1. layered hexagonal (held flat) GaN with In on 33.3% of the cation sites, clamped to the wurtzite phase's (0001) plane at +1% biaxial strain, one quasi-random Ga32In16N48 cell: HSE06 on r2SCAN+rVV10 geometries (remark: not checked against measurements) valence-band edge referenced to that of the wurtzite film, with anion-site alignment -0.01 eV, conduction-band edge referenced to that of the wurtzite film, with anion-site alignment 0.21 eV
2. GaN:B (16.7 cat%), layered hexagonal structure with the layers fixed flat, +3% biaxial strain relative to the wurtzite phase's (0001) plane, one Ga$_{40}$B$_8$N$_{48}$ SQS cell: HSE06 on r2SCAN+rVV10 geometries (remark: not checked against measurements) valence-band edge referenced to that of the wurtzite film, with anion-site alignment 0.24 eV, conduction-band edge referenced to that of the wurtzite film, with anion-site alignment -0.13 eV
3. layered hexagonal (held flat) Al0.67Sc0.33N with Y on 8.33% of the cation sites, clamped to the wurtzite phase's (0001) plane at +3% biaxial strain, one quasi-random Al28Sc16Y4N48 cell: HSE06 on r2SCAN+rVV10 geometries (remark: not checked against measurements) valence-band edge referenced to that of the wurtzite film, with anion-site alignment 0.77 eV, conduction-band edge referenced to that of the wurtzite film, with anion-site alignment -0.56 eV
4. layered hexagonal (held flat) Al0.75Sc0.25N with Ga on 8.33% of the cation sites, clamped to the wurtzite phase's (0001) plane at +1% biaxial strain, one quasi-random Al32Sc12Ga4N48 cell: HSE06 on r2SCAN+rVV10 geometries (remark: not checked against measurements) valence-band edge referenced to that of the wurtzite film, with anion-site alignment 1.29 eV, conduction-band edge referenced to that of the wurtzite film, with anion-site alignment -0.40 eV